MoTcCH [P3m1] by r2SCAN => total magnetic moment per atom 0.00 μB/atom
Cu$_4$MgY [F$\bar{4}$3m] by r2SCAN => total magnetic moment per atom 0.00 μB/atom